1. zinc beryllium telluride ZnBeTe₂ (I4̄2d, No. 122): r2SCAN+rVV10 formation energy -0.5 eV per atom